{"compound": "Cr1 Ru1 V1", "space_group": "P4/nmm", "method": "r²SCAN", "volume per atom [Å^3/atom]": 13.2}
{"compound": "Al2 Ga8 Mg1", "space_group": "P-1", "method": "r²SCAN", "volume per atom [Å^3/atom]": 17.6}
{"compound": "Ba2MgGa2", "space_group": "Immm", "method": "r²SCAN", "volume per atom [Å^3/atom]": 33.6}
{"compound": "Cu2Cr3HfSe8", "space_group": "R-3m", "method": "r²SCAN", "volume per atom [Å^3/atom]": 20.9}
{"compound": "Bi1 Nb1 Pd1", "space_group": "I4/mmm", "method": "r²SCAN", "volume per atom [Å^3/atom]": 20.4}
{"compound": "Ba9 Bi3 N2", "space_group": "P-3m1", "method": "r²SCAN+rVV10", "volume per atom [Å^3/atom]": 35.8}
{"compound": "Al2 B2 Ni3", "space_group": "Cmmm", "method": "r²SCAN", "volume per atom [Å^3/atom]": 9.9}
{"compound": "HgGaCl4", "space_group": "P-1", "method": "r²SCAN+rVV10", "volume per atom [Å^3/atom]": 26.5}
{"compound": "K3 Os2 P3", "space_group": "P2_1/m", "method": "r²SCAN", "volume per atom [Å^3/atom]": 23.8}
{"compound": "Cl6 Tl1 V2", "space_group": "C2/m", "method": "r²SCAN+U+rVV10", "volume per atom [Å^3/atom]": 26.6}
{"compound": "Al4 Ca1 Y1", "space_group": "F-43m", "method": "r²SCAN", "volume per atom [Å^3/atom]": 20.6}
{"compound": "Nb4 Ta3 W2", "space_group": "C2/m", "method": "r²SCAN", "volume per atom [Å^3/atom]": 17.5}